Formula & Space group & Theory & Remark & Formation energy per atom [eV per atom] \\
\hline
Cd3SbBr2Cl & Pm & SCAN & doubtful: it includes the strain energy of another functional's geometry & -0.74 \\